DFT results

cubic Y2O3 (space group Ia-3), Zn on Y's site, charge -2, spin 1/2, on the Y site with 6 O at a mean 2.28 Å, about C1 symmetry, nucleus: Y with 6 O at 2.29 to 2.32 Å, 3.12 Å from the atom with the most spin
functional: r2SCAN on HSE06 geometries
remark: this charge is never the stable one; the isotropic part lacks core polarization
⁸⁹Y isotropic hyperfine coupling constant: -23.3 MHz
A_dip(⁸⁹Y) (A∥ = A_iso + 2A_dip): -1.54 MHz